First-principles data

Compound	Space group	System	Functional	Remark	Result	observed
WHf₃N₆	Cmc2₁	-	an optimally tuned hybrid (PBE-based)	-	short-range HFX fraction α_SR (tuned) 16.0 %; position variance ⟨r²⟩ − ⟨r⟩² of the tuning Wannier function 2.07 Å²	-
L10-ordered IrMn	-	-	r2SCAN meta-GGA	-	maximum on-site magnetic moment 3.42 μ_B; magnetic polarization J 0.00 T; absolute value of the spin polarization at E_F 0.00 %; energy by which FM order is favored over the best competing order -185 meV per magnetic atom	-
GaInSeS₂	Cc	-	HSE06 hybrid DFT	-	calculated direct gap E_g^dir 2.36 eV; mass per unit volume 4.23 g cm⁻³; signed distance to the hull of all other phases (positive above) 34 meV/atom	-
ZnV3O7	Pnma	-	r2SCAN meta-GGA	-	shear modulus G 38 GPa; Young's modulus 98 GPa	-
AlNa₅O₄	Pbca	-	r2SCAN0	-	optical permittivity ε_opt 2.38; lowest zone-centre optical mode frequency 59 cm^-1; highest Γ-point phonon frequency including LO–TO splitting 819 cm^-1	-
FeB-type TiSi	Pnma	-	r2SCAN, from the optical spectrum	-	ħω_p (Drude) 2.52 eV	-
M-TaYO₄	C2/c	temperature: 300	HSE06 hybrid DFT	-	κ_ph at 300 K along the most thermally conductive direction, from the BTE at the HSE06 level 6.46 W/m·K; directionally averaged lattice thermal conductivity κ_L of the isotopically pure crystal at 300 K from the HSE06 phonon BTE 5.56 W/m·K; 4-phonon scattering normalised by total scattering for heat-transporting modes at 300 K (phonon Boltzmann equation, HSE06 hybrid DFT) 4.7 %; phonon mean free path at 50% cumulative lattice thermal conductivity at 300 K (BTE, HSE06) 20.2 nm; a-axis lattice thermal conductivity at 300 K (BTE, HSE06) 6.45 W/m·K; bb component of the lattice thermal conductivity tensor at 300 K (BTE with HSE06 force constants) 4.19 W/m·K	-
five-layer Aurivillius Ti₅Bi₄Sr₂O₁₈	Aea2	-	HSE06 hybrid DFT	-	calculated direct gap E_g^dir 3.85 eV; calculated band gap with SOC 3.78 eV; mass per unit volume 6.96 g cm⁻³; signed distance to the hull of all other phases (positive above) 5 meV/atom	-
BaBi2Nb2O9	I4/mmm	-	HSEsol, of the electrons alone, at long wavelengths	-	birefringence 0.097; refr. index 2.361	-
IrAsS	Pca2₁	-	r2SCAN meta-GGA	-	magnetic moment 0.00 μB/atom	-
NbTi₂La₂RbO₁₀	P4mm	-	r2SCAN meta-GGA	-	enthalpy of formation -3.34 eV per atom	-
Y2Pd7Al12	P-6	-	r2SCAN meta-GGA	-	bulk elastic modulus 125 GPa	-
sillenite FeBi₂₅O₄₀	P23	(111) face	r2SCAN+U	may be polar	specific surface energy 0.57 J m⁻²	-
W₂Sr₃O₉	C2/c	-	r2SCANh	-	calculated direct gap E_g^dir 4.17 eV; calculated band gap with SOC 4.10 eV; mass per unit volume 7.15 g cm⁻³; signed distance to the hull of all other phases (positive above) 17 meV/atom	-
Ir3Si	I4/mcm	-	r2SCAN meta-GGA	-	width of the photon-energy range with indefinite permittivity 0.00 eV; CIELAB chroma 3; CIE 1976 lightness (L*) 80; a* value 3; b* -2; lowest principal plasma energy 2.51 eV	-
BeCdS₂	I4̄2d	temperature: 300	HSE06 hybrid DFT	-	κ_ph at 300 K along the most thermally conductive direction, from the BTE at the HSE06 level 10.39 W/m·K; directionally averaged lattice thermal conductivity κ_L of the isotopically pure crystal at 300 K from the HSE06 phonon BTE 9.81 W/m·K; 4-phonon scattering normalised by total scattering for heat-transporting modes at 300 K (phonon Boltzmann equation, HSE06 hybrid DFT) 8.1 %; phonon mean free path at 50% cumulative lattice thermal conductivity at 300 K (BTE, HSE06) 235.7 nm; a-axis lattice thermal conductivity at 300 K (BTE, HSE06) 10.39 W/m·K; bb component of the lattice thermal conductivity tensor at 300 K (BTE with HSE06 force constants) 10.39 W/m·K	-
GeSe₂	P3̄m1	-	optB86b-vdW	-	mass per unit volume 5.56 g cm⁻³; signed distance to the hull of all other phases (positive above) 79 meV/atom; electronic density of states at the Fermi level N(E_F) 0.33 per eV per atom	GeSe2 (layered, α-GeS2 type, P21/c): density 4.39 g/cm³
Zr₃N	R3̄c	(101̄0) face	r2SCAN meta-GGA	-	work function φ 3.05 eV	-
ThMo2Si2C	P4/mmm	(102) surface	r2SCAN meta-GGA	-	work function φ 3.95 eV	-
CdAsP	Pna2₁	(100) face	r2SCAN meta-GGA	-	IP 4.82 eV	-
ZnTbCsSe₃	Cmcm	temperature: 300, mass of: Zn, mass: 9.0	Boltzmann equation in PET-OMat, on a structure that the potential relaxed and DFT didn't, with Zn's mass set to 9	-	orientationally averaged κ_ph at T = 300 K from the BTE with a machine-learned force field and an artificial mass for one element 1.01 W/m·K; κ_L along the highest-κ_L direction with one element's mass modified (BTE, MLIP, 300 K) 1.67 W/m·K; lowest directional κ_L at 300 K from the phonon Boltzmann transport equation using a machine-learning interatomic potential, with one element's mass modified 0.38 W/m·K; ratio of maximum to minimum directional lattice thermal conductivity at 300 K from the Boltzmann transport equation with a machine learning potential and a modified atomic mass for one element 4.44; MLIP-BTE mean phonon thermal conductivity κ_ph at 300 K with no isotopic disorder and the atomic mass of one element replaced 1.02 W/m·K; phonon ⟨Γ/ω⟩ at 300 K (MLIP, BTE, modified mass for one element) 2.98 %	-
SnZnLi₂Se₄	I4̄	(114) face	r2SCAN+rVV10	-	specific surface energy 0.64 J m⁻²	-
TaSr₂KO₅	I4/mcm	-	an independent-particle absorption spectrum (r2SCAN, shifted to HSE06's gap)	-	Δn at 589 nm (for hν < direct E_g) 0.043; refractive index at 589 nm (for photon energies below the direct gap) 1.87; calculated absorption onset relative to the band gap 0.13 eV; Δn(589 nm) 0.043; index of refraction at 589 nm 1.869	-
YScO2	R-3m	-	r2SCAN meta-GGA	-	cell volume per atom 16.7 A^3/atom	-
Sc₂Zn₂O₅	R3m	-	r2SCAN meta-GGA	-	largest eigenvalue of κ_lat (r2SCAN, phonon BTE, T = 300 K) 11.92 W/m·K	-
W₇Ti	Im3̄m	-	r2SCAN meta-GGA	-	shear modulus G 132 GPa; Young's modulus 345 GPa	-
YScO₄	C2/m	-	HSE06 hybrid DFT	-	cell volume per atom 11.7 A^3/atom	-
Mo2TcSe4	P-1	-	r2SCAN+rVV10	-	phonon mean free path at which the normalized cumulative κ_L reaches 0.5 (BTE with r2SCAN, T = 300 K) 102.1 nm; Γ_4ph/Γ_total of heat-carrying phonons at 300 K (r2SCAN, BTE) 2.1 %	-
cubic perovskite CdTlF₃	-	element: Tl	r2SCAN, harmonic	-	r2SCAN frequency of the lowest optical mode at Γ (negative values denote imaginary frequencies) -45 cm^-1; maximum Γ-point phonon frequency ω_max (r²SCAN, no non-analytic term correction) 425 cm^-1; softest cell-doubling zone-boundary phonon in r2SCAN (imaginary frequencies given as negative) -78 cm^-1; largest imaginary phonon frequency (r2SCAN, given as negative, 0 if none) -78 cm^-1; highest phonon frequency calculated with r2SCAN 506 cm^-1	-
ordered Ga₀.₂Al₀.₈Sb	Imm2	-	r2SCAN meta-GGA	-	high-frequency dielectric constant ε_∞ (r2SCAN) 11.02	-
Zn2SnSiAs4	I-4	-	Boltzmann equation in r2SCAN	-	relative coherence contribution to the lattice thermal conductivity at 300 K (BTE, r2SCAN) 0.59 %; max-to-min anisotropy ratio of the phonon thermal conductivity at 300 K from r²SCAN BTE calculations 1.03; lattice thermal conductivity along the least conductive direction at 300 K (BTE, r2SCAN) 14.70 W/m·K; mean ratio of phonon line width to phonon frequency at 300 K (DFT-BTE, r2SCAN) 0.63 %; orientation-averaged phonon thermal conductivity at 300 K from r²SCAN Boltzmann transport calculations 15.00 W/m·K	-
ordered Mg₀.₈Zn₀.₂Se	Cmc2₁	temperature: 900, bands: hse06, carriers: holes, doping: 19	AMSET without the carriers' screening of phonons (r2SCAN's bands fitted to HSE06's, with spin-orbit coupling)	-	AMSET-calculated hole mobility μ_h at 900 K 2 cm2/V·s; μ_h (AMSET, 900 K, second-best axis) 2 cm2/V·s; POP share of the total hole scattering rate at 900 K (pure crystal) 94 %; hole POP scattering rate at 900 K (undoped crystal) 397.1 per ps; AMSET carrier mobility at a p-type doping level of 10¹⁹ cm⁻³ and T = 900 K 2 cm2/V·s; hole conductivity σ_p from AMSET (10¹⁹ holes/cm³, 900 K) 3 S/cm	-